Crystal	Case	Theory	Remark	Log10 of the rate constant of the reaction from the adsorbed state in s⁻¹ (250 °C)
amorphous SiO2 with 4.1 OH/nm²	reaction EtOH → OEt* + H* (by O-H scission, opening one of the surface's Si-O bonds; EtOH = ethanol), 1.45 nm² supercell, gas pressure 10 Pa	transition-state theory on HSE06-D3(BJ)//r²SCAN+rVV10	r2SCAN+rVV10 missed its lab check on sticking probabilities; a lower path may exist; one patch of a glass that a learned potential made; the slab has a lower form; with estimated vibrations	-0.2
NH2/NH-terminated amorphous Si3N4 (4.3 NH2/nm², 4.3 NH/nm²)	reaction Ru(tmm)(CO)3 → Ru(tmm)(CO)2* + CO (Ru(tmm)(CO)3 = tricarbonyl(trimethylenemethane)ruthenium) at a full inhibitor layer of 1,2,4-triazole (bound by triazole + NH2* → C2H2N3* + NH3; 3.4 per nm²), 1.16 nm² supercell, gas pressure 10 Pa	transition-state theory on optB88-vdW//r²SCAN+rVV10	not checked against measurements; a higher saddle may lie on the way; its edge-sharing tetrahedra may be unusually reactive; one patch of a glass that a learned potential made; the slab has a lower form; with estimated vibrations	-4.7